[r2SCAN+rVV10] hydroxylated α-Al2O3(0001), with 15.3 bridging OH per nm², band of the bend of OH bonded to two Al (the higher in wavenumber of 2 such; one mode per cell) at the reacting site after the step O-H* + RuCp2 → O-Ru(C5H5)* + CpH, 1.4 nm² cell (remark: such values missed their lab check in r2SCAN+rVV10; the product may have lower forms; less sure, as it couples to atoms that were held): harmonic wavenumber = 802 cm-1
[r2SCAN with a full core hole] amorphous gallium zinc oxide with an atomic Ga:Zn ratio of 1:1, O atom (neighbours Ga at 1.81 Å (which has 4 O), Zn at 1.92 Å (4 O), Ga at 1.95 Å (5 O)), quenched sample no. 4, free of defects, convolved with a 1 eV broadening function, energies calibrated on the observed peak of ZnO (remark: such values missed their lab check; a learned potential made the glass): peak energy of the O K-edge absorption (5th of 5 peaks) = 546.8 eV
[ωB97M-V/SMD//B3LYP-D4] third intermediate in the aqueous cleavage of the Si-N bond of Si(NH2)(OH)2-N(SiH3)2 (a cluster model of silicon nitride) by F⁻ with NH4⁺, 3 further explicit waters, etchant at 1 mol/L, its parts already together, associative path; at this point: adduct: Si-N Wiberg bond order (bond to the leaving group) = 0.41, intrinsic atomic orbital charge on the central Si = 1.82 e, intrinsic atomic orbital charge on the leaving N = -1.10 e, Si-F Wiberg bond order (new bond) = 0.47
[DD-PBE0 on HSE06 geometries] wurtzite GaN, gallium monovacancy next to a manganese-for-gallium substitution, charge -2, spin 3/2, about Cs symmetry, nucleus: Ga with 4 N at 1.94 to 1.95 Å, 3.2 Å from the atom with the most spin, mean of 2 alike, the higher in isotropic coupling's size of 2 such (remark: may be spin-contaminated; the isotropic part lacks core polarization): isotropic ⁶⁹Ga hyperfine coupling a = 17.2 MHz, axial ⁶⁹Ga hyperfine coupling b (A∥ = a + 2b) = 1.39 MHz
[r2SCAN] amorphous InGaZnO_x (In/Ga/Zn molar ratio 1/3/6), O atom (bonded to 1 In, 1 Ga and 2 Zn; 3.85 Å from the defect) at interstitial H (charge -1; as a hydroxyl; nearest metals Zn at 2.3 Å, Zn at 2.5 Å, Ga at 2.6 Å, Ga at 2.6 Å and Zn at 2.7 Å) (remark: not checked against measurements; a learned potential made the glass; it may ionize in a larger cell; metals trap two of the electrons, and in HSE06 such forms are almost never as stable as charge +1; without the cell's charged background, about 0.2 eV higher per unit of positive charge; with the core hole its sign may differ): initial-state O 1s binding-energy shift (relative to its element's mean in the defect-free film) = 0.56 eV, initial-state O 1s binding-energy shift (relative to the same atom without the defect) = -0.13 eV
[r2SCAN+rVV10] (0001)-oriented β-Si3N4 with surface concentrations of 6.0 × 10¹⁴ OH/cm² and 6.0 × 10¹⁴ NH/cm², Zn atom (in C2H5Zn; bonded to C, and to O of the surface) of the adsorbed product of the step O-H* + ZnEt2 → O-ZnEt* + C2H6, at a coverage of 0.67/nm² (remark: the surface is metastable, as it has a lower form; the product may have lower forms): bond length Zn-C = 1.90 Å, bond length Zn-O (to the surface) = 1.79 Å, height above the adsorbate-free surface's top heavy atom = 1.2 Å
[r2SCAN+rVV10] polar o-phase (Pca21) ZrO2 (111) layer between two grounded Au (111) contacts, 6 cation planes thick, fcc Au strained to fit the film, abrupt single-domain model, polarization counted from cubic fluorite, at the interface that the polarization points away from (remark: not checked against measurements; the electrode is strained by up to 6.8%; an electrode reconstructed): distance from the film's outermost cations to the electrode's first plane = 3.51 Å, buckling of the electrode's first plane = 1.11 Å, Bader charge of the nearer half of the electrode = 0.64 e/nm², mean Bader charge of the film's outermost O = -1.27 e, greatest height of the film's O beyond its outermost cations = 1.13 Å
[HSE06 ΔSCF on r2SCAN+rVV10 geometries] InP(110) (clean surface), O atom (bonded to H and C) of intact adsorbed HCOOH, at a coverage of 0.68/nm² (remark: its lab check passed, but had no case like this; less sure, as electrons probably drifted into a level that the hole pulls down): core-level O 1s binding energy (from the vacuum level of the adsorbate-free surface, calibrated to one measured line) = 538.86 eV
[HSE06] C vacancy with added 2 H near the interface of SiO2 on the polar faces of 4H-SiC, 3.8 Å deep in 4H-SiC, interface 1, Si-face (0001) 4H-SiC/SiO2 (remark: one site in one model): net spin moment (charge state 0) = 0.00 μB
[rev-vdW-DF2] gaseous W(C14H25N2)2O2 (C14H25N2 has SMILES CC(=NC1CCCCC1)[N-]C1CCCCC1), from the crystal with space group Pna21, 4 formula units per primitive cell, hypothetical packing copied from the Mo analogue: dipole moment = 4.95 D, mean W-O bond length = 1.746 Å, mean W-N bond length = 2.208 Å
[HSE06] C_O + H near the a-Al2O3/bixbyite-In2O3(001) interface, depth into In2O3 (bixbyite) from interface 1: 6.2 Å (remark: one site in one model; a nearby site is lower; a lower state of another sort isn't counted; includes a wider rearrangement of the stack; an unsure charge correction; not checked against measurements): binding energy (positive if bound) relative to a free H atom (charge +4 before and after) = 1.78 eV
[r2SCAN] amorphous indium zinc oxide with an atomic In:Zn ratio of 5:1, O atom (neighbours Zn at 1.88 Å (which has 4 O), In at 2.02 Å (5 O), In at 2.08 Å (6 O); 3.49 Å from the defect) at an O vacancy (charge +2; the missing O was bonded to 4 In; nearest metals In at 2.3 Å, In at 2.7 Å, In at 2.7 Å, In at 2.9 Å and In at 3.5 Å) (remark: such values missed their lab check; a learned potential made the glass; includes a lasting rearrangement of the glass): quadrupole coupling C_Q of ¹⁷O = 6.05 MHz, field-gradient asymmetry η = 0.13
[HSE06 on r2SCAN+rVV10 geometries] Pca2₁ HfO2 with Si on 3.12% and Ce on 3.12% of the cation sites, fully relaxed Hf30SiCeO64 supercell, one special quasi-random structure (remark: not checked against measurements): calculated band gap (counting any defect levels) = 3.97 eV
[r2SCAN on r2SCAN+rVV10 geometries] amorphous Si42C10O64 cell representing H-free SiOC with 9 at.% C, reaction Si-C + H2S → Si-SH + H-C of one molecule with one Si-C bond, one representative site: d(Si–C) = 1.88 Å, attacked Si neighbors 2 O + 2 C, leaving C neighbors 4 Si, ∠Si–C–Si = 87°, 109°, 139° from this bond (remark: not checked against measurements; the glass is a bond-switching model): energy of the molecule beside the bond before it reacts (relative to the free gas and the empty glass) = -0.17 eV
[r2SCAN ΔSCF on r2SCAN+rVV10 geometries] amorphous HfO2 with 6.7 OH groups/nm², F atom (bonded to Ti, and to Hf of the surface) of intact adsorbed TiF4, at a coverage of 0.84/nm² (remark: not checked against measurements; one small patch, and a learned potential made the glass; partly dissociated, with a bond stretched by over 18%; a bond of the surface opens): core-level F 1s binding-energy shift (relative to F bonded to Ti in gaseous TiF4) = -3.04 eV, initial-state part of the F 1s shift (relative to F bonded to Ti in gaseous TiF4) = -1.84 eV, final-state (screening) part of the F 1s shift (relative to F bonded to Ti in gaseous TiF4) = -1.20 eV
[G0W0@ωB97X-D3(BJ)//ωB97X-D3(BJ)] gaseous GeCl(OEt), name: chloro(ethoxo)germanium (remark: not checked against measurements): binding energy of occupied level 11 (counted from the highest, with levels of like energy grouped) = 20.8 eV, binding energy of occupied level 12 (counted from the highest, with levels of like energy grouped) = 24.3 eV, binding energy of occupied level 13 (counted from the highest, with levels of like energy grouped) = 24.4 eV, binding energy of occupied level 14 (counted from the highest, with levels of like energy grouped) = 30.8 eV
[r2SCAN] WSi2 (I4/mmm), Rh migration by the vacancy mechanism, on Si's site, paired with a vacancy of Si (remark: not checked against measurements; an upper bound; activation energies built on it missed their lab check): migration barrier (within the (001) plane) = 0.95 eV, upper bound on the migration barrier (in all three dimensions) = 2.97 eV, top of the highest hop in which the guest moves (above the lowest guest-vacancy pair) = 0.28 eV
[rev-vdW-DF2] α-cristobalite SiO2(101) with 4.9 single silanols per nm², band of the Si-O stretch of OH bonded to Hf and Si (one mode per cell) at the reacting site after the step O-HfCl3* + H2Se → O-HfCl2(SeH)* + HCl (earlier: HfCl4 binds at O-H and loses Cl as HCl), 1.6 nm² cell (remark: not checked against measurements; the product may have lower forms): infrared intensity (per cell, field normal to the surface) = 50 km/mol
[HSE06 ΔSCF on r2SCAN geometries] amorphous InGaZnO_x (In/Ga/Zn molar ratio 3/1/1), In atom (with a share of the trapped electrons; neighbours O at 2.06, 2.14 and 2.15 Å; nearest metal In at 2.80 Å; 5.17 Å from the defect) at interstitial H (charge -1; as a hydroxyl; nearest metals Zn at 2.3 Å, In at 2.4 Å, In at 2.5 Å, In at 3.0 Å and In at 3.2 Å) (remark: not checked against measurements; a learned potential made the glass; it may ionize in a larger cell; metals trap two of the electrons, and in HSE06 such forms are almost never as stable as charge +1; without the cell's charged background, about 0.2 eV higher per unit of positive charge): core-level In 3d binding-energy shift (relative to its element's mean in the defect-free film) = -0.57 eV
[PBEsol ΔSCF on r2SCAN+rVV10 geometries] TiO2(001) (anatase, hydroxylated, terminal OH at 4.7 nm⁻²), C atom (bonded to 3 H and N; one of 8 alike) of intact adsorbed Hf(NMe2)4, at a coverage of 0.78/nm² (remark: not checked against measurements; the real surface's full reconstruction is left out; at best metastable, as a reacted form is lower): core-level C 1s binding-energy shift (relative to C bonded to 3 H and N in gaseous Hf(NMe2)4, a mean over 8 such atoms) = -0.10 eV
[LAK on r2SCAN geometries] amorphous InGaZnO_x (In/Ga/Zn molar ratio 1/2/1), Zn atom (bonded to 4 O; 3.93 Å from the defect) at interstitial H (charge -1; as a hydroxyl; nearest metals Ga at 2.5 Å, In at 2.7 Å, In at 3.0 Å, Ga at 3.1 Å and Zn at 3.1 Å) (remark: such values missed their lab check; a learned potential made the glass; it may ionize in a larger cell; metals trap two of the electrons, and in HSE06 such forms are almost never as stable as charge +1; the sign means little, as η is near 1): quadrupole coupling C_Q of ⁶⁷Zn = -20.0 MHz
[PBEsol on rescaled r2SCAN geometries] Cu3Al (No. 59), freestanding (100) thin film (t = 0.84 nm), setting with b longer than a, 4-atomic-layer film (remark: not checked against measurements): excess energy over the bulk crystal (0 K) = 0.276 eV/atom, excess energy per nominal surface area (0 K) = 1.54 J/m²
[RPBE//rev-vdW-DF2] surface reaction HCOOH(ads) → COOH(ads) + H(ads) on Cp-covered Ir(211) (1.6 Cp nm⁻²), lateral cell area: 1.82 nm² (remark: the clean surface's cell may differ in width; the clean surface's value is doubtful): energy of the transition state less that on the clean surface, both relative to the gas = 0.15 eV
[harmonic transition-state theory on rev-vdW-DF2] scission of Si3H8* into SiH3SiH2* and SiH3* on Si-terminated TiSi2 (111) in the C54 structure, precovered with 10.3 CH3 per nm², lateral cell area: 1.36 nm² (remark: this method missed its lab check on clean surfaces' barriers; the surface itself rearranges; it may split as it lands; the layer has a lower arrangement that the search missed; may include a further rebuilding of the surface; only an estimate, as no saddle converged): log10 of the forward rate constant in s⁻¹ (200 °C) = -17.9, log10 of the forward rate constant in s⁻¹ (300 °C) = -12.5, log10 of the forward rate constant in s⁻¹ (400 °C) = -8.7